Simulation summary

Q: What does rSCAN give for KGaSiS4 (C2)?
A: The theoretical band gap is 3.39 eV.

Task: estimate the DFT-PBEsol result for Ni3Co4Ru (Pmm2, no. 25).
Answer: formation energy 0.07 eV per atom